compound, space group, case, functional, remark, result
trigonal Mg2Zn2S3Te, P3m1, -, r2SCAN meta-GGA, -, lowest optical-branch frequency at the BZ center (negative for an imaginary mode) 40.15 1/cm
tetragonal CdHg2ZnTe4, P-4m2, under biaxial strain of +2% in the (110) plane, DFT-LDA, -, lowest optical-branch frequency at the BZ center (negative for an imaginary mode) 24.22 1/cm
trigonal CsNaHgF6, P3m1, -, DFT (PBEsol), -, lowest optical-branch frequency at the BZ center (negative for an imaginary mode) -81.52 1/cm
B19 VPt, -, -, HSE06 hybrid DFT, -, lowest optical-branch frequency at the BZ center (negative for an imaginary mode) -42.64 1/cm
orthorhombic PbSnO3, Pnma, -, SevenNet-l3i5 (machine-learned potential), -, lowest optical-branch frequency at the BZ center (negative for an imaginary mode) 45.80 1/cm
monoclinic InGa3As3N, Pm, -, PET-MAD-S 1.6 (machine-learned potential), -, lowest optical-branch frequency at the BZ center (negative for an imaginary mode) 59.78 1/cm
monoclinic KInS, P21/m, -, PET-OMat-S+D3(BJ) (machine-learned potential), -, lowest optical-branch frequency at the BZ center (negative for an imaginary mode) 51.93 1/cm
trigonal MgCd5S2Te4, P3m1, at a pressure of 1.5 GPa, DFT (PBEsol), -, lowest optical-branch frequency at the BZ center (negative for an imaginary mode) 17.23 1/cm
TaNi2As2, P-3m1, -, HSE06 hybrid DFT, -, lowest optical-branch frequency at the BZ center (negative for an imaginary mode) 97.74 1/cm
tetragonal RhCuAl6, P4/mmm, -, MACE-MPA-0 (machine-learned potential), -, lowest optical-branch frequency at the BZ center (negative for an imaginary mode) 67.98 1/cm
TiNi2In, Fm-3m, -, DFT-LDA, -, lowest optical-branch frequency at the BZ center (negative for an imaginary mode) 126.2 1/cm
NiAs-type ScTe, P63/mmc, -, DFT-LDA, -, lowest optical-branch frequency at the BZ center (negative for an imaginary mode) 124.8 1/cm
monoclinic Si6GeCSn4, C2, under biaxial strain of -1.2% in the (001) plane, DFT (PBEsol), -, lowest optical-branch frequency at the BZ center (negative for an imaginary mode) 59.31 1/cm
orthorhombic Hg5SSe3Te, Imm2, -, DFT (PBEsol), "metallic, and in good metals electrons carry most of the heat; the lattice part leaves out scattering by electrons, so may be too high", "lowest optical-branch frequency at the BZ center (negative for an imaginary mode) 14.14 1/cm; isotopically pure lattice thermal conductivity κ_pure at room temperature, averaged over x, y and z 0.525 W/mK"
hexagonal YNi3Au2, P6/mmm, -, SevenNet-l3i5 (machine-learned potential), -, lowest optical-branch frequency at the BZ center (negative for an imaginary mode) -30.72 1/cm
rhombohedral Ga5P3Sb2, R3m, lattice fixed to that of In5P3Sb2, PET-OMAD-S (machine-learned potential), -, lowest optical-branch frequency at the BZ center (negative for an imaginary mode) 38.13 1/cm